DFT results

formula, space group, system, theory, remark, result
In2AlGaSe4, C2, -, DFT-PBEsol, without LO-TO splitting, highest Γ-point phonon frequency 365 cm^-1
GaBP2, P-4m2, under 4 GPa pressure, DFT (LDA), -, volume per atom 14.9 Å³/atom
W5Ag, Cmmm, -, DFT-PBEsol, -, calculated band gap 0.00 eV
TiGeO4, I41/a, -, DFT-PBEsol, -, static ε_r 31.1
Ba2Mg3Ga, R-3m, -, DFT-PBEsol, -, density of states N(E) averaged over approximately E_F ± 0.2 eV 0.826 states/eV per atom; polarization-averaged intraband plasma energy 3.331 eV; ab-plane unscreened plasma frequency 3.203 eV; intraband plasma energy for polarisation parallel to the c axis 3.573 eV; ρ_0λ averaged over transport directions 18.84 10⁻¹⁶ Ω m²; ρλ perpendicular to the c-axis 20.57 10⁻¹⁶ Ω m²
Ga3AlBP5, R3m, -1.5% uniaxial strain parallel to [11-20], DFT-PBEsol, -, ΔE vs. the undeformed cell 1.848 meV/atom; uniaxial stress (tension positive) -2.156 GPa
CdGa4P4Se, R3m, -, DFT-r2SCAN, -, "ρ 4.559 g cm⁻³; average nearest-neighbor distance ⟨d_NN⟩ 2.391 Å; a-axis lattice constant 3.906 Å; lattice parameter c 49.15 Å; ⟨d_NN⟩ (P site, 4-fold coordination) 2.384 Å"
Sr4Br3ClI4, P1, -, DFT (LDA), doubtful: it includes the strain energy of another functional's geometry, ΔE_f -2.40 eV/atom
monoclinic Ag2CO3, -, +1.5% isotropic strain within the (010) plane, DFT-r2SCAN, -, ΔE vs. the undeformed cell 1.564 meV/atom; mean in-plane normal stress in the tension-positive convention 1.319 GPa
Sn4S7O, P1, -, MS1, -, calculated band gap 2.01 eV
V5Mo3, P4/mmm, -, DFT-r2SCAN, -, ρ 8.028 g cm⁻³; average nearest-neighbor distance ⟨d_NN⟩ 2.624 Å; a-axis lattice constant 3.043 Å; lattice parameter c 12.12 Å; average first-shell bond length around the V site 2.784 Å
Ba4Y3BiO10, P1, -, DFT-HSE06, -, calculated band gap 4.38 eV